DFT results

α-quartz SiO2(10-10) with 7.6 vicinal silanols per nm², Al atom (bonded to 3 C, and to O of the surface) of intact adsorbed AlMe3, coverage 0.76 per nm² by r2SCAN ΔSCF on r2SCAN+rVV10 geometries (remark: its lab check passed, but had no case like this; its calibration, in a metal, may not carry over) => EB(Al 2p3/2) (adsorbate-free surface E_vac = 0, calibrated to one experimental line) 77.99 eV